DFT results

| compound | system | theory | remark | result |
|---|---|---|---|---|
| reaction Ru(cymene)(tmm)* → Ru(tmm)* + cymene* on Ru(0001) precovered with 5.0 H per nm² | 1.59 nm² cell, cymene: p-cymene, tmm: trimethylenemethane | harmonic transition-state theory on rev-vdW-DF2 | this method missed its lab check on clean surfaces' barriers; the search may have missed a lower arrangement of the layer; the saddle is mainly another motion than the bond's breaking; may be too fast, as any rise to the separated fragments isn't counted | log₁₀ of the forward rate constant k_f (s⁻¹) at 200 °C 3.6; log₁₀ of the forward rate constant k_f (s⁻¹) at 300 °C 5.2; log₁₀ of the forward rate constant k_f (s⁻¹) at 400 °C 6.3 |
| Si3H8* dissociating into SiH3SiHSiH3* and H* on Ru/Si-terminated RuSi (CsCl type) (110) precovered with 2.1 trimethylenemethane per square nanometre | 0.97 nm² cell, tmm: trimethylenemethane | harmonic transition-state theory on rev-vdW-DF2 | this method missed its lab check on clean surfaces' barriers; an adsorbate has partly split; it may split as it lands; the barrier may be far too high, as the path may not begin at the reactant's lowest pose | log₁₀ of the forward rate constant k_f (s⁻¹) at 200 °C 1.8; log₁₀ of the forward rate constant k_f (s⁻¹) at 300 °C 4.1; log₁₀ of the forward rate constant k_f (s⁻¹) at 400 °C 5.7 |
| CHCCHCHO* → CHCCHCO* + H* on Rh(100) | - | harmonic transition-state theory on optB88-vdW//rev-vdW-DF2 | the same calculation in rev-vdW-DF2 missed its lab check on barriers | log₁₀ of the forward rate constant k_f (s⁻¹) at 200 °C 8.0; log₁₀ of the forward rate constant k_f (s⁻¹) at 300 °C 9.0; log₁₀ of the forward rate constant k_f (s⁻¹) at 400 °C 9.8; common logarithm of the rate constant of the back reaction in s⁻¹ per site, at 300 °C and unit coverages 7.3 |
| CHCHCHCC(ads) → CHCHCC(ads) + CH(ads) on Ni2Al3(10-11) with Al termination | - | harmonic transition-state theory on rev-vdW-DF2 | this method missed its lab check on barriers | log₁₀ of the forward rate constant k_f (s⁻¹) at 200 °C -2.7; log₁₀ of the forward rate constant k_f (s⁻¹) at 300 °C 0.1; log₁₀ of the forward rate constant k_f (s⁻¹) at 400 °C 2.1; common logarithm of the rate constant of the back reaction in s⁻¹ per site, at 300 °C and unit coverages -5.8 |
| reaction Ru(acac)2(CO)* → Ru(acac)(CO)* + acac* on Al/Ru-terminated RuAl(110) | acac: acetylacetonate | harmonic transition-state theory on rev-vdW-DF2 | this method missed its lab check on barriers | log₁₀ of the forward rate constant k_f (s⁻¹) at 200 °C 10.3; log₁₀ of the forward rate constant k_f (s⁻¹) at 300 °C 10.7; log₁₀ of the forward rate constant k_f (s⁻¹) at 400 °C 11.1; common logarithm of the rate constant of the back reaction in s⁻¹ per site, at 300 °C and unit coverages 6.7 |
| the reaction Cu(P(CH3)3)(acac)* → Cu(acac)* + P(CH3)3* on Al-terminated θ-CuAl2(001) precovered with 5.5 C2H5 per nm² | 1.83 nm² cell, acac: acetylacetonate | harmonic transition-state theory on r2SCAN+rVV10//rev-vdW-DF2 | the same calculation in rev-vdW-DF2 missed its lab check on clean surfaces' barriers; the surface itself rearranges; an adsorbed state may be short-lived; it may split as it lands; the layer rearranges into a higher form than its reference, and a lower one may exist; a lower path, on which other bonds change too, may exist; may be too fast, as any rise to the separated fragments isn't counted | log₁₀ of the forward rate constant k_f (s⁻¹) at 200 °C 7.7; log₁₀ of the forward rate constant k_f (s⁻¹) at 300 °C 7.9; log₁₀ of the forward rate constant k_f (s⁻¹) at 400 °C 8.1 |
| CO2(ads) → CO(ads) + O(ads) on Ir(111) with a preadsorbed CO density of 7.8 nm⁻² | supercell area of 1.03 nm² | harmonic transition-state theory on optB88-vdW//rev-vdW-DF2 | the same calculation in rev-vdW-DF2 missed its lab check on clean surfaces' barriers; the layer rearranges into a higher form than its reference, and a lower one may exist | log₁₀ of the forward rate constant k_f (s⁻¹) at 200 °C 0.4; log₁₀ of the forward rate constant k_f (s⁻¹) at 300 °C 2.3; log₁₀ of the forward rate constant k_f (s⁻¹) at 400 °C 3.6; common logarithm of the rate constant of the back reaction in s⁻¹ per site, at 300 °C and unit coverages 4.1; log10 γ (reaction probability per gas-phase collision with the surface, no blocking by the layer, 300 °C) -10.2 |
| reaction Mo((CH3)3CN)2Cl2* + O* → Mo(CH3C(CH2)(CH3)N)((CH3)3CN)Cl2* + OH* on Mo(110) precovered with 9.1 O per nm² | supercell area of 1.75 nm² | harmonic transition-state theory on rev-vdW-DF2 | this method missed its lab check on clean surfaces' barriers; an adsorbed state may be short-lived; it may split as it lands; may be too fast, as any rise to the separated fragments isn't counted | log10 of the site-normalized forward rate constant in s⁻¹ at unit coverages, 200 °C -4.9; log10 of the site-normalized forward rate constant in s⁻¹ at unit coverages, 300 °C -2.1; log10 of the site-normalized forward rate constant in s⁻¹ at unit coverages, 400 °C 0.0 |
| the reaction C2H5* → CH3CH* + H* on Al-terminated NiAl(100) | - | harmonic transition-state theory on RPBE//rev-vdW-DF2 | - | log₁₀ of the forward rate constant k_f (s⁻¹) at 200 °C -0.7; log₁₀ of the forward rate constant k_f (s⁻¹) at 300 °C 1.6; log₁₀ of the forward rate constant k_f (s⁻¹) at 400 °C 3.2; common logarithm of the rate constant of the back reaction in s⁻¹ per site, at 300 °C and unit coverages 0.8 |
| CH2C(CH2)NH2* dissociation to CH2C(CH2)NH* and H* on NiSi(010) with mixed Ni/Si termination (indexed with b < a < c) | - | harmonic transition-state theory on optB88-vdW//rev-vdW-DF2 | the same calculation in rev-vdW-DF2 missed its lab check on barriers | log₁₀ of the forward rate constant k_f (s⁻¹) at 200 °C 5.2; log₁₀ of the forward rate constant k_f (s⁻¹) at 300 °C 6.5; log₁₀ of the forward rate constant k_f (s⁻¹) at 400 °C 7.4; common logarithm of the rate constant of the back reaction in s⁻¹ per site, at 300 °C and unit coverages 2.9 |
| the reaction Si2Cl6* → 2 SiCl3* on Si-terminated NbSi2(10-12) precovered with 7.8 Cl per nm² | 1.53 nm² cell | harmonic transition-state theory on rev-vdW-DF2 | this method missed its lab check on clean surfaces' barriers; the surface itself rearranges; the layer rearranges into a lower form than its reference; counts from the reactant's rearranged layer; the top may be too high, as its layer is in a higher form than the reactant's; only an estimate, as no saddle converged; may be too fast, as any rise to the separated fragments isn't counted | log₁₀ of the forward rate constant k_f (s⁻¹) at 200 °C -30.3; log₁₀ of the forward rate constant k_f (s⁻¹) at 300 °C -22.5; log₁₀ of the forward rate constant k_f (s⁻¹) at 400 °C -17.0 |